Calculated properties

formula  symmetry  method  result
Ag₂CuSnSe₄  I-4  r2SCAN+rVV10  elastic constant (C16) -0.5 GPa
Ti₂PdIn  P2₁/m  DFT (r2SCAN)  bulk modulus 126 GPa